## Pt (space group Fm-3m), step along [011] on the (100) surface, unreconstructed, one layer high, from the vicinal (3 -1 1) surface with terraces 4.2 Å wide
GGA-PBEsol results
remark: rough, as it depends on the slab's thickness; such dipoles came out smaller than the few measured ones
step dipole moment per repeat unit (positive when it reduces the work function): 0.044 D